{"formula": "CaFe2SiP", "sg": "I4mm", "case": "neutral Ca vacancy, 25-atom cell, from the pure elements", "xc": "DFT (LDA)", "remark": "doubtful: it includes the strain energy of another functional's geometry", "defect formation energy [eV]": 5.24}
{"formula": "FeAcSrO4", "sg": "I4mm, tetragonal", "xc": "DFT (r2SCAN)", "lattice constant a [Å]": 3.888, "lattice constant c [Å]": 13.10}
{"formula": "(11-20)-oriented Al2SrAs2 surface", "sg": "P63/mmc, hexagonal", "case": "4.0 Å thick", "xc": "DFT (LDA)", "remark": "doubtful: it includes the strain energy of another functional's geometry", "surface energy [J/m2]": 0.72}
{"formula": "Ga3NAsSb", "sg": "Imm2", "case": "(010) surface, 3.9 Å film", "xc": "hybrid DFT (HSE06)", "remark": "doubtful: it includes the strain energy of another functional's geometry", "surface energy [J/m2]": 0.30}
{"formula": "A15 tungsten", "case": "Zr substitutional (12-fold site), site fraction 1/32", "xc": "DFT (r2SCAN)", "substitution energy [eV]": 1.34}
{"formula": "NbMo4", "sg": "Fmmm", "case": "(010) surface, 4.5 Å film", "xc": "r2SCAN+SOC", "computed band gap [eV]": 0.00}
{"formula": "Zn9Mg2Ca", "sg": "C2/m, monoclinic", "xc": "DFT (r2SCAN)", "density of states within about 0.4 eV of the Fermi level [states/eV per atom]": 0.276}
{"formula": "PdSrSi3", "sg": "I4mm, tetragonal", "xc": "AM05", "density of states within about 0.4 eV of the Fermi level [states/eV per atom]": 0.332}
{"formula": "AgAlO2", "sg": "P63/mmc", "case": "As substituting for Al, 1 in 8", "xc": "DFT (PBEsol)", "substitution energy [eV]": 6.56}
{"formula": "InBaP", "case": "thin film exposing the (100) face, slab thickness of about 8 Å, surface indexed in the ordered cell", "xc": "DFT (PBEsol)", "work function [eV]": 3.33}
{"formula": "LaH2Cl", "case": "neutral vacant H site (6-fold site) in a sheet, 72-site supercell", "xc": "vdW-DF2", "electron affinity [eV]": 4.36}
{"formula": "Hg3ZnCu2B2Se8", "sg": "C2, monoclinic", "xc": "DFT (r2SCAN)", "remark": "doubtful: the gap is so narrow that the bands may be inverted", "mean electron mass [m_e]": 0.05}